orthorhombic K2CuAlAs2 [Ibam] was studied in r2SCAN+rVV10, where its compression modulus equals 34 GPa.

Within HSE06, tetragonal Ag3TaTe4 [I-42m] is found to have a calculated electronic band gap of 0.91 eV.

Within r2SCAN+rVV10, the (101) surface of MgCdS2 [P41212] is found to have a surface formation energy of 0.62 J m⁻².

Within HSE06, monoclinic La8Gd8Al16O47 [Pm] is found to have a calculated energy gap including spin-orbit interaction of 2.24 eV.

Within r2SCAN+U, ABW-type CsFeSiO4 is found to have a modulus of rigidity of 20 GPa and a Young's modulus of elasticity of 53 GPa.

monoclinic Y3C2 [C2/m] was studied in r2SCAN (remark: the magnetic order is undecided), where its magnetic moment per atom equals 0.20 μ_B/atom.

the tetragonal CuGaAlO4 (111) surface [P4122] was studied in r2SCAN+U, where its surface formation energy equals 1.52 J m⁻².

La2PbBi [Pmmn] was studied in r2SCAN+rVV10, where its ρ_calc equals 8.26 g/cm^3, its decomposition energy ΔE_d (compound minus competing phases) equals 8 meV atom⁻¹, its E_coh per atom equals 4.57 eV per atom and its DOS(E_F) equals 0.49 per eV per atom.

Within HSE06, orthorhombic LiGdSiO4 [Pnma] is found to have a calculated minimum vertical gap between the valence and conduction bands of 6.55 eV.

orthorhombic MgGa2GeP4 [Pmn21] was studied in r2SCAN, where its calculated electronic band gap equals 1.62 eV.

monoclinic NaCo3O6 [C2/m] was studied in r2SCAN+U+rVV10, where its modulus of rigidity equals 45 GPa and its Young's modulus of elasticity equals 114 GPa.

orthorhombic AgFeO3 [Cmcm] was studied in r2SCAN+U, where its atomic volume equals 12.0 Å³ per atom.

La2Y3Ni10Rh2 [Imm2] was studied in PBEsol, where its ρ_calc equals 8.20 g/cm^3, its decomposition energy ΔE_d (compound minus competing phases) equals 58 meV atom⁻¹ and its DOS(E_F) equals 1.12 per eV per atom.

Within r2SCAN, SrCaBN2I [R3m] is found to have a formation energy of -1.48 eV per atom.

Within r2SCAN+rVV10, rhombohedral BeReON2H [R3m] is found to have a magnetic moment per atom of 0.00 μ_B/atom.

orthorhombic BaGe4O9 [Pca21] was studied in r2SCAN, where its formation energy equals -2.09 eV per atom.

tetragonal TaNi2Cu [I4/mmm] was studied in r2SCAN, where its compression modulus equals 225 GPa.

Within r2SCAN, CaW3N6 [P63/mcm] (remark: the magnetic order is undecided) is found to have a magnetic moment per atom of 0.14 μ_B/atom.

Within r2SCAN, the hexagonal Ti4TaO2 (0001) surface [P63/mmc] is found to have a surface formation energy of 1.71 J m⁻².

rhombohedral LuAg3Sb2S6 [R-3] was studied in r2SCAN+rVV10, where its atomic volume equals 25.7 Å³ per atom.

Within HSE06, monoclinic K4CuCl5 [P21/m] is found to have a calculated minimum vertical gap between the valence and conduction bands of 4.41 eV.

Within r2SCAN, GeNb2MoS6 [P6322] is found to have an atomic volume of 19.3 Å³ per atom.

hexagonal Zn [P63/mmc] was studied in r2SCAN+rVV10, where its modulus of rigidity equals 46 GPa and its Young's modulus of elasticity equals 117 GPa. Experiment gives Zn (hcp, P63/mmc) a Young's modulus of 104.5 GPa. Experiment gives Zn (hexagonal, P63/mmc) a shear modulus of 41.9 GPa.

Within a learned potential, on slabs that it relaxed and DFT didn't, tetragonal Ca8Sb5O2I [I422] (face: (0 0 1)) is found to have an area-weighted surface energy of the Wulff shape (MLIP-relaxed slabs, no DFT relaxation) of 0.51 J m⁻², a fractional contribution of the dominant facet family to the Wulff surface area, using MLFF-relaxed rather than DFT-relaxed slabs of 71 %, a Wulff shape flatness (MLIP-relaxed slabs, no DFT relaxation) of 1, an elongation of the Wulff construction from slabs optimized with a machine learning interatomic potential but not with DFT of 1.23, a Wulff shape sphericity (MLIP-relaxed slabs, no DFT relaxation) of 0.90 and an A({001})/A_total in the Wulff construction (slabs relaxed by MLIP only, not DFT) of 0.00 %.

Within r2SCAN, cubic Be6SiCl4F12 [I-43m] is found to have a compression modulus of 63 GPa.

monoclinic LiAc2AgO4 [P21] was studied in r2SCAN, where its formation energy equals -2.60 eV per atom.

Within r2SCAN, hexagonal LaZr2N3 [P63/mmc] is found to have a compression modulus of 199 GPa.

Within r2SCAN+rVV10, CuAl5S8 [P4332] (no spin) is found to have an atomic volume of 17.6 Å³ per atom.

Within r2SCAN, 4H-GaSb is found to have a calculated minimum vertical gap between the valence and conduction bands of 0.42 eV. Experimentally, GaSb (zincblende, F-43m) has a band gap of 0.75 eV (300 K, direct).

the triclinic Ni8Cr2O11 (110) surface [P-1] was studied in r2SCAN+U, where its surface formation energy equals 1.65 J m⁻².

Within r2SCAN+rVV10, a (10-1)-oriented surface of two-layer pseudowollastonite (CaSiO3) is found to have an E_vac − E_VBM of 7.09 eV.

Within optB86b-vdW, rhombohedral Bi2Ge3Te6 [R3m] is found to have a ρ_calc of 6.93 g/cm^3, a decomposition energy ΔE_d (compound minus competing phases) of 31 meV atom⁻¹ and a DOS(E_F) of 0.13 per eV per atom. As measured, it has a density of 7.15 g/cm³ (directly measured density).